crystal	space group	case	theory	remark	result
PtCuO2	R-3m	-	PBEsol	-	D(E) averaged from about 0.4 eV below to about 0.4 eV above E$_F$ 0.801 states/eV per atom
Sb5 Sr8 Te1	I$\bar{4}$, No. 82	Ca-for-Sr substitution (CaSr) (site 1 of 2), on 1 of 16 sublattice sites	HSE06	doubtful: it includes the strain energy of another functional's geometry	substitutional energy 0.18 eV
Co4 Ga3 Mg1	R$\bar{3}$m, No. 166	-	LDA	doubtful: it includes the strain energy of another functional's geometry	ΔH$_f$ -0.21 eV per atom
ordered Mg$_{0.25}$Cd$_{0.75}$Te$_{0.125}$S$_{0.125}$Se$_{0.75}$	P1, No. 1	-	MACE-MPA-0 (machine-learned potential)	-	modulus of rigidity (Hill average) 14.30 GPa; isotropic Young's modulus in the Voigt–Reuss–Hill (VRH) scheme 38.36 GPa; max. Γ phonon freq. (computed cell) 269.0 cm-1; ΔE$_{mix}$ vs. Cm MgCd$_3$SSe$_3$ and Cm MgCd$_3$TeSe$_3$ 1.802 meV per atom; Poisson's ratio ν$_H$ in the Hill approximation 0.341; polycrystalline longitudinal elastic wave velocity v$_l$ 3.544 km s⁻¹